Simulation summary

formula & symmetry & system & method & remark & nearest-neighbour Sn–O distance, charge state +2 [Å] & Δr(Sn) from the lattice site, q = +2 [Å] & nearest-neighbour Sn–O distance, charge state 0 [Å] & Δr(Sn) from the lattice site, q = 0 [Å] & nearest-neighbour Sn–O distance, charge state -2 [Å] & Δr(Sn) from the lattice site, q = -2 [Å] \\
\hline
ZrSiO4 & I4_1/amd & Sn_Zr & HSE06 hybrid DFT & this charge state isn't settled & 2.01 & 0.28 & 2.11 & 0.00 & 2.31 & 0.00 \\